DFT results

hydroxylated wurtzite ZnO(10-10) bearing terminal OH, bridging OH and H2O at 3.0, 3.0 and 3.0 per nm² respectively, surface O atom (bonded to Zn, and to Ta of the adsorbate; accepting an H bond from O; level with the adsorbate-free surface's top heavy atom) beside the adsorbed product of the step O-H* + Ta(NMe2)5 → O-Ta(NMe2)4* + HNMe2, coverage 0.75 per nm² by r²SCAN+rVV10 (remark: the product may have lower forms) → bond length O-Zn 1.91 Å, bond length O-Ta (to the adsorbate) 1.84 Å, hydrogen-bond length from H to its acceptor (accepted from O) 1.81 Å